formula; system; theory; remark; core-level In 3d binding-energy shift (relative to its element's mean in the defect-free film, mean over 6 sites where that is In) [eV]; core-level In 3d binding-energy shift (relative to its element's mean in the defect-free film, lowest of 6 sites where that is In) [eV]; core-level In 3d binding-energy shift (relative to its element's mean in the defect-free film, highest of 6 sites where that is In) [eV]; core-level Zn 2p binding-energy shift (relative to its element's mean in the defect-free film, mean over 14 sites where that is Zn) [eV]; core-level Zn 2p binding-energy shift (relative to its element's mean in the defect-free film, lowest of 14 sites where that is Zn) [eV]; core-level Zn 2p binding-energy shift (relative to its element's mean in the defect-free film, highest of 14 sites where that is Zn) [eV]
InGaZnO4 in a low-density amorphous state at 5.24 g/cm³; metal atom (of those within 4 Å) whose 1s level changes most at interstitial H (charge +1); LAK ΔSCF on r2SCAN geometries; "not checked against measurements; a learned potential made the glass; without the cell's charged background, about 0.2 eV higher per unit of positive charge; some sites include a lasting rearrangement of the glass"; 0.21; -0.09; 0.67; 0.38; -0.05; 0.96